First-principles data

RPBE on rescaled r2SCAN geometries gives an interstitial C atom in TaN (space group P-62m) (C on the N site with the host atom pushed off it, p(CH4) = p(H2) = 1 bar, assuming no compound formation) (remark: not checked against measurements; the lowest interstitial has a host atom off its site, which may take a high barrier to reach; in the undisturbed crystal it would dissolve less, bind to vacancies much more strongly and perhaps move faster) a base-10 logarithm of the solid solubility of carbon at 100 °C in atoms per matrix atom of -34.0, a base-10 logarithm of the solid solubility of carbon at 400 °C in atoms per matrix atom of -16.3 and a base-10 logarithm of the solid solubility of carbon at 800 °C in atoms per matrix atom of -7.9. r2SCAN+rVV10 on rescaled r2SCAN geometries predicts that interstitial C in Ta4N3 (space group I4/mmm) (under 1 bar each of CH4 and H2, if no compound forms) (remark: not checked against measurements; beyond the dilute limit, so only a formal value) has a base-10 logarithm of the solid solubility of carbon at 100 °C in atoms per matrix atom of -1.2, a base-10 logarithm of the solid solubility of carbon at 400 °C in atoms per matrix atom of 1.3 and a base-10 logarithm of the solid solubility of carbon at 800 °C in atoms per matrix atom of 2.6. r2SCAN meta-GGA gives an interstitial C atom in PtAl2 (space group Fm-3m) (C on the Pt site with the host atom pushed off it, p(CH4) = p(H2) = 1 bar, assuming no compound formation) (remark: not checked against measurements; the lowest interstitial has a host atom off its site, which may take a high barrier to reach; in the undisturbed crystal it would dissolve less, bind to vacancies more strongly and perhaps move faster) a base-10 logarithm of the solid solubility of carbon at 100 °C in atoms per matrix atom of -36.1, a base-10 logarithm of the solid solubility of carbon at 400 °C in atoms per matrix atom of -17.0 and a base-10 logarithm of the solid solubility of carbon at 800 °C in atoms per matrix atom of -7.8. PBEsol on rescaled r2SCAN geometries gives an interstitial C atom in RuO2 (space group P42/mnm) (CH4/H2 atmosphere at 1 bar per gas, in the absence of compound formation) (remark: not checked against measurements; run without spin, though r2SCAN would give the crystal moments) a base-10 logarithm of the solid solubility of carbon at 100 °C in atoms per matrix atom of -48.6, a base-10 logarithm of the solid solubility of carbon at 400 °C in atoms per matrix atom of -24.7 and a base-10 logarithm of the solid solubility of carbon at 800 °C in atoms per matrix atom of -13.4.